C7H10FN3O3S (#2)
functional: r²SCAN+rVV10
electron occupation of the 2p subshell per carbon atom: 2.7
occupied C 2p band centre relative to the VBM: -4.84 eV
electron occupation of the 1s subshell per hydrogen atom: 0.6
occupied H 1s band centre relative to the VBM: -6.87 eV
electron occupation of the 2p subshell per oxygen atom: 4.9
occupied O 2p band centre relative to the VBM: -3.28 eV

Y4Au3In (#123)
functional: DFT (r2SCAN)
electron occupation of the 4d subshell per yttrium atom: 2.1
centroid of the occupied Y 4d PDOS (EF = 0): -2.53 eV
electron occupation of the 5d subshell per gold atom: 9.6
centroid of the occupied Au 5d PDOS (EF = 0): -4.98 eV
electron occupation of the 5s subshell per indium atom: 1.2
centroid of the occupied In 5s PDOS (EF = 0): -5.93 eV